First-principles data

cubic Y2O3 (Ia-3), N on O's site next to N on O's site, charge -1, spin 1/2, about C2 symmetry, nucleus: Y with 2 N at 2.25 to 2.26 Å and 4 O at 2.30 to 2.35 Å, 2.25 Å from the atom with the most spin | PBEsol on HSE06 geometries (remark: this charge is never the stable one) | atomic spin population (Voronoi partitioning): -0.013 electrons
rutile magnesium difluoride (P4₂/mnm, no. 136), interstitial Ag atom, Δμi = 0 for all elements, relative to the elemental phases | HSE (remark: a lower state may be missing; the guest may have taken a host atom's site; not checked against measurements) | midgap formation energy: 4.18 eV | most stable charge state with the Fermi level at midgap: 1 e | formation energy (charge +2, Fermi level at VBM): -2.73 eV | formation energy (charge +1, Fermi level at VBM): -0.55 eV | formation energy (charge -1, Fermi level at VBM): 14.22 eV
H₂* → 2 H* on MeCp-precovered Ir(211) (2.2 MeCp nm⁻²), lateral cell area: 1.82 nm² | RPBE//rev-vdW-DF2 (remark: it may split as it lands; the barrier may be too high, as the path starts above the reactants' lowest state; the saddle is mainly another motion than the bond's breaking) | forward activation barrier from the adsorbed reactant: 0.86 eV
gallium mononitride, vacancy–Sc complex (V(Ga)–Sc(Ga)), charge 0, spin 3/2, about Cs symmetry, nucleus: Ga with 4 N at 1.93 to 1.95 Å, 1.93 Å from the atom with the most spin, mean of 2 alike | r2SCAN on HSE06 geometries (remark: the isotropic part lacks core polarization; in a test radical the isotropic part was over 25% off the all-electron value) | Fermi contact term for ⁶⁹Ga: -34.1 MHz | anisotropic part (A∥ − a_iso)/2 of the ⁶⁹Ga hyperfine interaction: 0.34 MHz